First-principles data

formula  symmetry  system  functional  remark  result
YBi2O4Br  P4/mmm  -  DFT-r2SCAN  -  closest Bi–O contact distance 2.23 Å; closest Y–O contact distance 2.38 Å; closest Bi–Br contact distance 3.48 Å
SrZn(OH)4·H2O  P-1  -  DFT-r2SCAN  -  one-dimensional rms displacement of Sr atoms at 0 K 0.045 Å; one-dimensional rms displacement of Zn atoms at 0 K 0.049 Å; one-dimensional rms displacement of O atoms at 0 K 0.070 Å; one-dimensional rms displacement of H atoms at 0 K 0.142 Å
MgInAlS4  I-4  -  DFT-r2SCAN  -  C11 54.4 GPa; C12 26.2 GPa; C13 34.3 GPa; C33 51.9 GPa; C44 30.5 GPa; C66 25.0 GPa
IrPS  P213  -  DFT-r2SCAN  -  specific heat capacity at constant volume cV (T = 298 K) 0.240 J/(g K)
CsDyZnTe3  Cmcm  -  r2SCAN and r2SCAN+rVV10  -  optical permittivity ε_opt 6.13; vibrational part of the static dielectric constant 5.39; refraction index 2.48; linear birefringence 0.417; below-gap reflectance 0.180; electronic polarizability 32.0 Å³ per formula unit
cubic BaVO3  -  Ba(3d5/2) photoemission peak  r2SCAN+U  -  core-electron binding energy (CEBE) measured from the Fermi level 776.98 eV
AgZn2GaSe4  I-42m  p-type carriers  r2SCAN+SOC  -  Seebeck coefficient S at T = 300 K and doping concentration 1e+18 cm⁻³ 509 uV/K; Seebeck coefficient S at T = 300 K and doping concentration 1e+19 cm⁻³ 318 uV/K; Seebeck coefficient S at T = 300 K and doping concentration 1e+20 cm⁻³ 155 uV/K; Seebeck coefficient S at T = 300 K and doping concentration 1e+21 cm⁻³ 62 uV/K
AgZn2AlTe4  I-42m  -  DFT-r2SCAN  signs depend on the cell's orientation  d14 (SHG) -53.6 pm/V
MgMnF5  P-1  at 300 K  r2SCAN+U  -  cutoff frequency for 50% of the phonon heat transport in 100 nm grains 85 cm-1; cutoff frequency for 90% of the phonon heat transport in 100 nm grains 313 cm-1
CaAl2SiO6  Cc  -  DFT-r2SCAN  -  vibrational contribution to the free energy at 50 K 89 meV/atom; vibrational contribution to the free energy at 100 K 88 meV/atom; vibrational contribution to the free energy at 200 K 83 meV/atom; vibrational contribution to the free energy at 298 K 73 meV/atom; vibrational contribution to the free energy at 600 K 8 meV/atom; vibrational contribution to the free energy at 1000 K -130 meV/atom
SrV2(P2O7)2  P-1  -  DFT-HSE06  -  optical permittivity ε_opt 2.90; refraction index 1.70; linear birefringence 0.056; below-gap reflectance 0.068; electronic polarizability 24.0 Å³ per formula unit
InCr2F6  C2  -  r2SCAN+U  -  specific heat capacity at constant volume cV (T = 298 K) 0.575 J/(g K)
Co3Ir  Imm2  -  DFT-PBEsol  -  electrical resistivity at 300 K 17.0 μΩ·cm
Co2FeAl  P4/mmm  Fe(2p) photoemission peak, reference: LaFePO, in space group 129  DFT-r2SCAN  -  core-electron binding energy (CEBE) measured from the Fermi level 707.91 eV; shift in binding energy 1.11 eV; initial-state contribution to the binding energy shift 0.66 eV; final-state screening contribution to the chemical shift 0.45 eV
silver(I) arsenate  C2/c  -  r2SCAN+SOC  The undoped crystal's own electrons and holes change the coefficient by 10 μV/K or more up to 10¹⁹ per cm³ at 600 K and up to 10²⁰ at 900 K, and the second set's often at heavier doping and lower temperature too. Those values, of which some even have their sign reversed, hang on the gap, and on giving electrons and holes the same relaxation time. r2SCAN usually makes a gap too narrow. HSE06 gives these bands a gap of 1.28 eV  undoped conductivity σ divided by scattering time τ at 300 K 0.0025 ×10¹⁸ per Ω m s; undoped conductivity σ divided by scattering time τ at 600 K 0.23 ×10¹⁸ per Ω m s; undoped conductivity σ divided by scattering time τ at 900 K 1.3 ×10¹⁸ per Ω m s
ZrOTe  P4/nmm  at 600 K  r2SCAN+rVV10  -  a-axis phonon thermal conductivity κph 6.8 W/(m·K); b-axis lattice thermal conductivity 6.8 W/(m·K); κL,c 1.0 W/(m·K)